First-principles data

At the SevenNet-l3i5+D3(BJ) (machine-learned potential) level, a neutral indium-site vacancy in zinc-blende indium arsenide [F-43m, cubic] (32-atom cell, As-rich) shows a formation energy of 1.18 eV.